LaAu3In4 (P4/nmm, #129) by DFT (r2SCAN) -> V/N 24 A^3/atom
YZrN2 (I41/amd, #141) by isotropic Eliashberg theory in PBEsol -> isotropic Eliashberg T_c 3.7 K
Mg2Ir3Ge (P63/mmc) by a learned potential, harmonic, on a structure that the potential relaxed and DFT didn't -> lowest Γ-point optical phonon frequency from a machine-learned potential (negative if imaginary) 18 cm^-1, ML-potential frequency of the top Gamma-point phonon excluding the LO shift 338 cm^-1, lowest phonon frequency at cell-doubling wavevectors from a machine-learning potential (negative if imaginary) 17 cm^-1, imaginary soft-mode frequency from an ML potential (most negative value, 0 if none) 0 cm^-1, maximum phonon frequency (machine-learning potential) 338 cm^-1, first moment of the normalised phonon DOS from a machine-learned potential 153 cm^-1
TlPbF3 (R3c, #161) by hybrid DFT (HSE06) -> calculated band-gap energy 4.7 eV
Mg2RuRh (Fm-3m, #225) by DFT-PBEsol -> density 7.11 g cm⁻³, density of states at the Fermi level 1.32 per eV per atom
Sc2CBr2 (R-3m, #166) by r²SCAN+rVV10 -> density 4.38 g cm⁻³, formation energy with respect to competing phases -56 meV/atom, cohesion energy 5.35 eV atom⁻¹
Cs2NiAs2 (Cmcm) by r²SCAN+rVV10 (remark: the magnetic order is undecided) -> highest magnetic moment on any atom 0.24 μB, net magnetization 0.05 T, spin polarization ratio at the Fermi energy (absolute value) 51 %, E(lowest non-FM order) − E(FM) 0.0 meV per magnetic atom
Na2Li2Cu2Se3 (I4mm) by DD-r²SCANH with spin-orbit coupling -> calculated band-gap energy 2.3 eV
TlCuPdSe5 (P21/m, #11) by DFT (r2SCAN) -> formation energy from the elements -0.3 eV atom⁻¹
LiPdH (P4/mmm, #123) by vdW-DF-cx -> net magnetic moment μ 0.0 μB/atom
Zn4Ga4Mo3O16 (P63mc) by DFT (r2SCAN) -> formation energy from the elements -2.0 eV atom⁻¹
ZnCN2 (R3m, #160) by DFT (r2SCAN) -> net magnetic moment μ 0.0 μB/atom